Relaxed structures from a DFT study of interstitial F in a stack of monoclinic HfO2(001) between TiN(111) electrodes

They can include metastable forms and reference structures, such as a clean host or a free molecule. Learned potentials proposed many of the starting structures, and made any amorphous part.

A periodic cell (FHf72N60O144Ti80, net moment 0.4 μB), relaxed in r2SCAN:
357
Lattice="15.3412 0 0 0 10.3626 0 -0.6477 1.15 25.4566" pbc="T T T"
Ti 4.877 7.949 0.017
Ti 9.419 0.071 0.135
Ti 0.301 0.206 0.069
Ti 6.457 0.161 0.072
Ti 1.76 2.709 0.103
Ti 4.897 2.691 0.061
Ti 7.965 2.772 0.091
Ti 9.427 5.321 0.113
Ti 0.259 5.392 0.091
Ti 1.758 7.926 0.11
Ti 7.914 7.939 0.065
N 1.869 0.986 1.13
N 4.87 0.993 1.15
N 11.045 1.004 1.126
N 14.093 1.04 1.125
N 0.277 3.606 1.149
N 3.358 3.583 1.128
N 6.414 3.621 1.138
N 12.564 3.635 1.116
N 1.85 6.17 1.108
N 4.869 6.182 1.123
N 11.037 6.187 1.1
N 14.053 6.226 1.128
N 0.247 8.794 1.136
N 12.543 8.812 1.098
N 7.948 1.019 1.223
N 9.505 3.583 1.168
N 7.942 6.194 1.176
N 9.489 8.731 1.183
N 3.343 8.761 1.152
N 6.424 8.762 1.171
Ti 3.351 1.83 2.325
Ti 12.572 1.864 2.282
Ti 1.845 4.473 2.328
Ti 4.878 4.451 2.298
Ti 11.047 4.468 2.307
Ti 14.07 4.465 2.299
Ti 3.348 7.018 2.301
Ti 12.552 7.037 2.265
Ti 9.486 7.067 2.348
Ti 1.832 9.645 2.331
Ti 4.887 9.637 2.334
Ti 11.034 9.646 2.332
Ti 14.067 9.648 2.289
Ti 0.293 1.868 2.373
Ti 6.434 1.881 2.377
Ti 9.474 1.896 2.37
Ti 7.932 4.467 2.368
Ti 6.429 7.028 2.368
Ti 0.264 7.066 2.358
Ti 7.953 9.626 2.392
N 14.07 7.928 3.548
N 1.821 2.714 3.585
N 4.878 2.728 3.578
N 7.953 2.739 3.609
N 11.033 2.744 3.576
N 14.085 2.738 3.553
N 0.287 5.315 3.565
N 3.348 5.316 3.571
N 6.412 5.322 3.589
N 9.494 5.321 3.599
N 12.554 5.338 3.551
N 1.815 7.897 3.583
N 4.88 7.901 3.577
N 7.958 7.906 3.611
N 11.027 7.915 3.579
N 0.278 10.494 3.573
N 3.344 10.492 3.579
N 6.413 10.5 3.596
N 9.498 10.499 3.603
N 12.551 10.517 3.552
Ti 1.809 0.98 4.839
Ti 4.865 0.98 4.817
Ti 7.949 1.019 4.826
Ti 11.024 1.012 4.838
Ti 14.09 1.016 4.797
Ti 0.287 3.611 4.8
Ti 3.336 3.57 4.803
Ti 6.428 3.599 4.831
Ti 9.471 3.588 4.839
Ti 12.556 3.583 4.799
Ti 1.804 6.165 4.827
Ti 4.855 6.157 4.8
Ti 7.965 6.212 4.841
Ti 11.024 6.193 4.847
Ti 14.104 6.196 4.785
Ti 0.286 8.792 4.791
Ti 3.334 8.75 4.814
Ti 6.418 8.771 4.837
Ti 12.565 8.771 4.797
Ti 9.479 8.765 4.865
N 0.283 1.831 6.017
N 3.347 1.839 6.018
N 6.407 1.846 6.013
N 9.493 1.862 6.002
N 12.526 1.902 6.014
N 1.827 4.418 6.014
N 7.926 4.44 6.046
N 14.139 4.433 5.958
N 4.859 4.478 5.993
N 11.032 4.452 6.048
N 0.288 7.018 6.004
N 3.351 7.023 6.018
N 6.409 7.027 6.016
N 9.529 7.052 6.032
N 12.506 7.093 6.034
N 1.821 9.602 6.018
N 14.096 9.637 5.987
N 4.853 9.655 5.993
N 11.027 9.657 6.019
N 7.938 9.626 6.058
Ti 12.733 5.32 7.026
Ti 1.809 2.693 7.135
Ti 14.091 2.691 7.088
Ti 4.905 2.761 7.063
Ti 0.29 5.241 7.14
Ti 6.404 5.285 7.126
Ti 9.4 5.32 7.105
Ti 1.803 7.874 7.133
Ti 4.916 7.943 7.069
Ti 14.099 7.877 7.068
Ti 0.271 10.411 7.142
Ti 6.408 10.46 7.118
Ti 9.467 10.538 7.137
Ti 12.629 10.528 7.067
Ti 7.935 2.662 7.203
Ti 11.004 2.755 7.208
Ti 3.353 5.293 7.174
Ti 7.958 7.85 7.225
Ti 11.014 8.05 7.244
Ti 3.356 10.47 7.176
F 11.213 5.727 8.327
O 13.977 1.049 8.424
O 3.358 3.433 8.389
O 14.013 6.245 8.396
O 3.357 8.613 8.385
O 6.256 3.528 8.46
O 0.438 8.706 8.544
O 6.257 8.719 8.458
O 7.919 0.881 8.553
O 0.449 3.515 8.552
O 7.939 6.057 8.577
O 11.116 3.008 9.223
O 11.153 8.077 9.289
Hf 4.218 1.781 9.637
Hf 4.215 6.955 9.638
Hf 9.499 1.908 9.678
Hf 9.453 7.128 9.738
Hf 2.147 4.529 9.796
Hf 2.155 9.713 9.795
Hf 14.985 2.083 9.867
Hf 7.267 4.517 9.948
Hf 15.003 7.273 9.861
Hf 7.264 9.715 9.941
Hf 12.213 9.662 9.875
Hf 12.194 4.503 9.985
O 5.581 0.502 10.323
O 5.575 5.673 10.325
O 0.554 10.772 10.448
O 10.645 10.785 10.426
O 0.545 5.587 10.453
O 10.578 5.607 10.526
O 13.753 8.586 10.83
O 13.748 3.404 10.856
O 3.517 3.325 10.974
O 8.722 3.356 10.961
O 3.523 8.506 10.974
O 8.722 8.548 10.98
O 3.141 0.726 11.181
O 8.277 0.785 11.242
O 13.48 0.838 11.2
O 3.138 5.906 11.185
O 13.459 6.011 11.2
O 8.231 5.973 11.272
O 0.965 3.216 11.397
O 0.968 8.393 11.389
O 6.285 3.55 11.604
O 6.29 8.74 11.605
O 11.456 3.66 11.841
O 11.447 8.836 11.855
Hf 4.706 4.788 12.134
Hf 14.911 4.786 12.138
Hf 4.705 9.97 12.134
Hf 14.904 9.964 12.128
Hf 9.824 10.018 12.235
Hf 9.792 4.837 12.261
Hf 2.414 2.217 12.543
Hf 2.417 7.4 12.546
Hf 7.546 2.24 12.581
Hf 12.673 2.226 12.576
Hf 7.531 7.433 12.604
Hf 12.652 7.414 12.578
O 0.862 0.905 12.994
O 5.94 1.009 12.952
O 11.03 1.09 12.974
O 0.865 6.09 12.998
O 5.93 6.195 12.962
O 11.034 6.248 13.012
O 4.005 3.324 13.524
O 14.251 3.288 13.502
O 4.007 8.507 13.527
O 14.244 8.47 13.497
O 9.116 3.313 13.591
O 9.121 8.507 13.593
O 13.797 0.642 13.814
O 3.56 0.687 13.779
O 8.672 0.685 13.834
O 13.804 5.82 13.817
O 3.556 5.87 13.789
O 8.665 5.871 13.854
O 1.593 3.04 14.276
O 1.591 8.224 14.276
O 6.726 3.014 14.358
O 6.724 8.194 14.377
O 11.938 2.904 14.49
O 11.941 8.079 14.5
Hf -0.004 1.758 14.766
Hf 5.109 1.78 14.768
Hf 10.237 1.783 14.819
Hf -0.008 6.945 14.769
Hf 5.103 6.96 14.78
Hf 10.239 6.961 14.834
Hf 2.877 4.383 15.177
Hf 7.995 4.377 15.226
Hf 13.124 4.371 15.226
Hf 2.878 9.566 15.179
Hf 8.005 9.565 15.226
Hf 13.126 9.55 15.226
O 11.427 10.656 15.535
O 11.43 5.48 15.557
O 1.258 5.593 15.583
O 6.354 5.574 15.583
O 1.255 10.763 15.579
O 6.358 10.753 15.575
O 4.44 3.269 16.14
O 14.693 3.259 16.148
O 4.439 8.449 16.146
O 9.572 3.272 16.194
O 14.696 8.441 16.159
O 9.576 8.452 16.207
O 3.99 5.91 16.426
O 14.225 5.925 16.439
O 3.989 11.092 16.405
O 9.101 11.1 16.425
O 14.229 11.1 16.432
O 9.101 5.919 16.451
O 2.088 3.627 16.987
O 7.187 3.607 17.011
O 2.092 8.805 17
O 7.202 8.794 17.029
O 12.396 3.719 17.138
O 12.396 8.901 17.136
Hf 0.451 4.822 17.408
Hf 5.551 4.806 17.408
Hf 10.675 4.812 17.429
Hf 0.447 9.995 17.413
Hf 5.548 9.981 17.397
Hf 10.666 9.98 17.415
Hf 3.316 2.218 17.807
Hf 8.443 2.216 17.831
Hf 13.583 2.217 17.84
Hf 3.315 7.396 17.826
Hf 8.45 7.399 17.856
Hf 13.574 7.403 17.86
O 11.854 1.128 18.107
O 11.847 6.331 18.126
O 6.812 0.99 18.226
O 1.667 1.054 18.17
O 1.676 6.221 18.197
O 6.812 6.181 18.236
O -0.203 3.34 18.776
O 4.881 3.324 18.766
O 10.003 3.313 18.791
O -0.202 8.52 18.808
O 4.883 8.503 18.772
O 10.007 8.509 18.821
O 4.433 11.047 19.022
O 9.52 11.018 19.014
O 9.543 5.849 19.051
O 4.44 5.867 19.065
O 14.67 5.864 19.06
O 14.666 11.031 19.06
O 2.532 2.955 19.634
O 7.618 2.982 19.615
O 2.529 8.125 19.657
O 7.632 8.149 19.665
O 12.872 2.817 19.766
O 12.852 8.025 19.794
Hf 11.144 1.723 19.998
Hf 6.005 1.763 20.022
Hf 11.128 6.931 20.041
Hf 0.88 1.786 20.053
Hf 6.023 6.934 20.05
Hf 0.871 6.968 20.075
Hf 3.722 4.384 20.431
Hf 8.9 4.354 20.448
Hf 14.016 4.378 20.447
Hf 3.727 9.571 20.413
Hf 8.866 9.59 20.46
Hf 14.023 9.562 20.485
O 12.305 5.452 20.673
O 12.309 10.605 20.706
O 2.101 5.566 20.818
O 2.104 10.737 20.781
O 7.286 5.59 20.957
O 7.238 10.772 20.975
O 10.548 3.292 21.326
O 0.204 3.23 21.416
O 5.292 3.235 21.376
O 5.312 8.428 21.376
O 10.445 8.458 21.418
O 0.192 8.4 21.483
O 4.861 11.065 21.627
O 9.945 11.067 21.555
O 4.911 5.841 21.712
O -0.27 5.86 21.707
O 9.947 5.88 21.666
O -0.266 11.047 21.691
O 8.101 3.467 22.175
O 2.926 3.657 22.233
O 7.986 8.718 22.303
O 2.983 8.875 22.262
O 13.27 3.844 22.377
O 13.28 9.069 22.511
Hf 6.432 4.597 22.624
Hf 1.27 4.754 22.719
Hf 11.526 4.777 22.683
Hf 6.301 9.87 22.67
Hf 11.452 9.925 22.699
Hf 1.316 9.95 22.74
Hf 14.047 2.042 22.857
Hf 4.036 2.151 22.943
Hf 9.679 2.297 22.944
Hf 4.103 7.328 22.93
Hf 14.087 7.26 22.914
Hf 9.38 7.451 22.943
O 12.116 1.469 23.101
O 12.185 6.614 23.17
O 2.276 1.251 23.334
O 2.482 6.271 23.322
O 5.684 3.113 24.068
O 5.73 8.296 24.089
O -0.106 3.062 24.186
O 7.368 5.628 24.152
O 4.559 10.783 24.214
O 7.272 10.783 24.238
O 10.132 10.925 24.236
O 8.73 2.952 24.548
Ti 11.944 1.295 25.246
Ti 2.669 6.405 25.331
Ti 11.939 6.489 25.269
Ti 2.699 1.188 25.355
Ti 10.398 3.888 25.421
Ti 13.475 3.913 25.445
Ti 10.354 9.095 25.409
Ti 13.448 9.123 25.396
Ti 5.792 6.515 25.452

A periodic cell (FHf72N60O144Ti80, net moment 0.3 μB), relaxed in r2SCAN:
357
Lattice="15.3412 0 0 0 10.3626 0 -0.6477 1.15 25.4566" pbc="T T T"
Ti 4.895 7.95 0.012
Ti 9.44 0.07 0.132
Ti 0.32 0.203 0.074
Ti 6.486 0.16 0.073
Ti 1.779 2.708 0.106
Ti 4.915 2.692 0.057
Ti 7.988 2.78 0.087
Ti 9.45 5.324 0.109
Ti 0.283 5.387 0.098
Ti 1.775 7.926 0.106
Ti 7.939 7.937 0.055
N 1.89 0.986 1.134
N 4.889 0.991 1.142
N 11.068 1.005 1.132
N 14.113 1.041 1.132
N 3.379 3.582 1.132
N 6.439 3.62 1.134
N 12.587 3.637 1.117
N 1.873 6.167 1.105
N 4.891 6.182 1.115
N 11.064 6.188 1.103
N 14.073 6.226 1.131
N 0.267 8.796 1.141
N 12.566 8.814 1.104
N 7.972 1.024 1.22
N 0.296 3.605 1.152
N 9.53 3.585 1.167
N 7.968 6.197 1.171
N 9.515 8.735 1.183
N 3.362 8.76 1.151
N 6.449 8.763 1.164
Ti 3.377 1.827 2.333
Ti 12.597 1.873 2.291
Ti 4.905 4.449 2.289
Ti 1.863 4.468 2.339
Ti 11.073 4.467 2.303
Ti 14.091 4.467 2.301
Ti 3.373 7.013 2.297
Ti 6.449 7.03 2.347
Ti 12.578 7.043 2.278
Ti 1.852 9.639 2.335
Ti 4.905 9.635 2.325
Ti 11.066 9.653 2.345
Ti 14.088 9.652 2.299
Ti 0.316 1.867 2.38
Ti 6.454 1.879 2.363
Ti 9.49 1.895 2.37
Ti 7.961 4.469 2.363
Ti 0.291 7.063 2.35
Ti 9.515 7.071 2.353
Ti 7.981 9.625 2.389
N 1.853 2.709 3.589
N 4.9 2.724 3.574
N 7.985 2.741 3.6
N 11.055 2.746 3.575
N 14.106 2.742 3.56
N 0.308 5.311 3.568
N 3.375 5.313 3.57
N 6.436 5.321 3.571
N 9.52 5.326 3.591
N 12.576 5.344 3.555
N 1.841 7.898 3.576
N 4.906 7.902 3.565
N 7.987 7.908 3.602
N 11.055 7.925 3.588
N 14.096 7.93 3.558
N 0.306 10.494 3.581
N 3.368 10.49 3.581
N 6.439 10.501 3.585
N 9.531 10.501 3.605
N 12.575 10.519 3.562
Ti 1.834 1.004 4.85
Ti 4.902 0.973 4.821
Ti 7.975 1.02 4.824
Ti 11.054 1.027 4.835
Ti 14.105 1.002 4.792
Ti 0.319 3.59 4.792
Ti 3.361 3.571 4.81
Ti 6.457 3.585 4.798
Ti 9.52 3.62 4.847
Ti 12.572 3.599 4.819
Ti 1.838 6.201 4.81
Ti 4.896 6.161 4.797
Ti 7.967 6.209 4.819
Ti 11.031 6.208 4.842
Ti 14.144 6.194 4.79
Ti 3.368 8.749 4.805
Ti 0.305 8.778 4.791
Ti 6.449 8.764 4.818
Ti 12.577 8.774 4.841
Ti 9.521 8.777 4.873
N 0.351 1.825 6.011
N 3.372 1.833 6.009
N 6.438 1.845 5.998
N 9.506 1.858 6.003
N 1.855 4.397 6.029
N 4.911 4.473 5.978
N 7.965 4.457 6.023
N 14.134 4.475 5.977
N 0.319 7.017 5.965
N 3.383 7.014 6.003
N 6.425 7.034 5.996
N 9.534 7.062 6.025
N 12.585 7.103 6.049
N 1.845 9.584 6.025
N 4.895 9.643 5.985
N 7.965 9.633 6.043
N 14.119 9.636 6.012
N 12.529 1.935 6.053
N 11.05 4.467 6.056
N 11.064 9.652 6.051
Ti 14.199 2.698 7.02
Ti 12.596 5.397 7.03
Ti 4.948 2.762 7.059
Ti 0.342 5.238 7.098
Ti 6.466 5.296 7.1
Ti 9.48 5.372 7.123
Ti 1.816 7.812 7.145
Ti 4.936 7.929 7.064
Ti 14.226 7.884 7.119
Ti 0.293 10.414 7.144
Ti 6.442 10.461 7.104
Ti 9.499 10.523 7.137
Ti 12.665 10.569 7.083
Ti 7.953 2.687 7.169
Ti 10.912 2.764 7.227
Ti 3.4 5.279 7.169
Ti 7.961 7.856 7.166
Ti 3.373 10.438 7.167
Ti 1.889 2.615 7.305
Ti 11.086 7.987 7.32
O 14.043 1.113 8.408
O 3.602 3.569 8.379
O 6.399 3.594 8.383
O 0.238 3.658 8.391
F 13.13 3.887 8.363
O 3.376 8.581 8.387
O 6.322 8.745 8.434
O 7.907 0.874 8.543
O 7.934 6.058 8.547
O 0.46 8.703 8.536
O 11.122 2.916 9.271
O 11.112 8.107 9.339
O 1.863 2.289 9.408
Hf 3.95 1.75 9.589
Hf 4.152 6.915 9.647
Hf 9.475 1.884 9.684
Hf 9.453 7.102 9.708
Hf -0.194 2.096 9.83
Hf 2.072 4.379 9.824
Hf 14.928 7.239 9.85
Hf 2.097 9.605 9.82
Hf 12.215 9.658 9.925
Hf 7.236 4.543 9.979
Hf 7.152 9.776 9.989
Hf 12.14 4.472 10.081
O 5.455 0.512 10.336
O 5.537 5.659 10.322
O 0.461 5.543 10.381
O 0.467 10.674 10.431
O 10.574 10.728 10.399
O 10.528 5.577 10.458
O 13.764 3.324 10.893
O 8.703 3.361 10.948
O 13.709 8.531 10.89
O 8.646 8.561 10.939
O 3.493 8.45 10.976
O 3.537 3.313 11.071
O 3.042 0.65 11.244
O 8.22 0.802 11.243
O 13.392 0.756 11.228
O 3.086 5.867 11.169
O 13.406 5.983 11.162
O 8.206 5.983 11.264
O 0.941 8.367 11.388
O 0.962 3.329 11.559
O 6.287 3.587 11.632
O 6.231 8.754 11.613
O 11.45 3.701 11.907
O 11.417 8.85 11.895
Hf 14.874 4.773 12.143
Hf 4.644 9.991 12.147
Hf 14.867 9.952 12.131
Hf 4.659 4.773 12.154
Hf 9.784 10.008 12.222
Hf 9.748 4.841 12.262
Hf 2.402 2.212 12.579
Hf 7.511 2.245 12.596
Hf 12.677 2.198 12.577
Hf 2.384 7.374 12.552
Hf 7.491 7.449 12.588
Hf 12.635 7.413 12.577
O 10.973 1.12 12.936
O 0.804 0.931 12.984
O 5.901 1.02 12.96
O 0.819 6.095 12.988
O 5.896 6.213 12.954
O 10.982 6.274 12.969
O 14.225 3.296 13.54
O 3.966 8.503 13.536
O 14.219 8.471 13.524
O 3.999 3.327 13.582
O 9.089 3.323 13.588
O 9.087 8.503 13.58
O 13.758 0.647 13.824
O 3.535 0.687 13.809
O 8.64 0.681 13.83
O 13.757 5.825 13.808
O 3.524 5.863 13.788
O 8.632 5.869 13.846
O 1.599 2.998 14.344
O 1.564 8.209 14.285
O 6.713 3.003 14.384
O 6.698 8.199 14.375
O 11.926 2.874 14.508
O 11.922 8.059 14.507
Hf -0.028 1.756 14.776
Hf 5.086 1.78 14.79
Hf 10.217 1.78 14.806
Hf -0.039 6.939 14.768
Hf 5.082 6.962 14.773
Hf 10.213 6.961 14.82
Hf 2.862 4.377 15.201
Hf 7.976 4.381 15.23
Hf 13.102 4.359 15.222
Hf 13.104 9.543 15.226
Hf 2.854 9.553 15.185
Hf 7.983 9.564 15.223
O 11.394 5.462 15.53
O 11.394 10.637 15.515
O 1.228 5.579 15.578
O 6.329 5.571 15.582
O 1.222 10.737 15.574
O 6.338 10.747 15.583
O 4.429 3.265 16.175
O 9.552 3.269 16.19
O 14.676 3.255 16.167
O 4.423 8.446 16.154
O 9.557 8.449 16.199
O 14.677 8.434 16.171
O 3.97 5.91 16.429
O 9.079 5.921 16.447
O 14.198 5.921 16.434
O 3.969 11.089 16.419
O 9.081 11.099 16.424
O 14.205 11.096 16.436
O 2.082 3.642 17.021
O 7.176 3.617 17.024
O 2.077 8.805 17.013
O 7.187 8.793 17.032
O 12.379 3.723 17.14
O 12.377 8.903 17.137
Hf 0.431 4.822 17.409
Hf 5.534 4.806 17.412
Hf 10.658 4.81 17.418
Hf 0.429 9.992 17.413
Hf 5.532 9.979 17.401
Hf 10.648 9.98 17.406
Hf 3.306 2.217 17.82
Hf 8.43 2.216 17.828
Hf 13.57 2.218 17.839
Hf 3.303 7.394 17.829
Hf 8.436 7.4 17.852
Hf 13.56 7.402 17.855
O 11.835 1.133 18.096
O 11.829 6.333 18.114
O 6.797 0.993 18.228
O 1.647 1.059 18.168
O 1.656 6.229 18.195
O 6.798 6.186 18.237
O -0.214 3.341 18.785
O 4.874 3.326 18.784
O 9.991 3.314 18.787
O -0.215 8.518 18.813
O 4.873 8.502 18.779
O 9.993 8.51 18.816
O 4.422 11.045 19.028
O 9.507 11.018 19.014
O 9.53 5.848 19.05
O 4.427 5.867 19.067
O 14.654 5.864 19.057
O 14.651 11.031 19.06
O 7.613 2.979 19.622
O 2.529 2.944 19.654
O 2.522 8.12 19.667
O 7.623 8.151 19.668
O 12.86 2.817 19.765
O 12.838 8.024 19.788
Hf 11.134 1.723 19.989
Hf 5.997 1.766 20.023
Hf 6.014 6.936 20.049
Hf 11.117 6.932 20.032
Hf 0.868 1.784 20.052
Hf 0.862 6.967 20.071
Hf 3.717 4.384 20.435
Hf 8.894 4.354 20.444
Hf 14.007 4.377 20.446
Hf 3.72 9.57 20.415
Hf 8.858 9.591 20.458
Hf 14.013 9.559 20.48
O 12.295 5.453 20.668
O 12.296 10.602 20.697
O 2.091 5.562 20.819
O 2.091 10.73 20.78
O 7.282 5.592 20.957
O 7.233 10.775 20.979
O 10.546 3.293 21.323
O 0.199 3.231 21.422
O 5.292 3.24 21.385
O 5.309 8.433 21.38
O 10.438 8.458 21.416
O 0.19 8.401 21.485
O 4.853 11.069 21.627
O 9.941 11.068 21.557
O 4.907 5.845 21.71
O -0.277 5.861 21.706
O 9.945 5.882 21.669
O -0.274 11.047 21.69
O 8.102 3.472 22.181
O 2.927 3.663 22.244
O 7.98 8.722 22.306
O 2.983 8.878 22.269
O 13.266 3.845 22.377
O 13.273 9.062 22.493
Hf 6.432 4.605 22.626
Hf 1.268 4.76 22.718
Hf 11.525 4.784 22.678
Hf 6.297 9.879 22.67
Hf 11.452 9.927 22.693
Hf 1.314 9.955 22.736
Hf 14.058 2.051 22.858
Hf 4.041 2.157 22.943
Hf 9.68 2.3 22.937
Hf 4.107 7.332 22.93
Hf 14.102 7.269 22.916
Hf 9.37 7.454 22.939
O 12.136 1.46 23.103
O 12.212 6.602 23.178
O 2.284 1.25 23.335
O 2.486 6.274 23.324
O 5.695 3.114 24.069
O 7.393 5.634 24.146
O 5.741 8.296 24.089
O -0.091 3.066 24.19
O 4.578 10.787 24.213
O 7.289 10.784 24.235
O 10.152 10.929 24.237
O 8.751 2.952 24.551
Ti 11.963 1.294 25.246
Ti 2.685 6.399 25.333
Ti 11.958 6.491 25.274
Ti 2.717 1.187 25.354
Ti 10.417 3.886 25.424
Ti 5.815 6.513 25.444
Ti 10.373 9.096 25.412
Ti 13.468 9.122 25.412
Ti 13.496 3.906 25.452
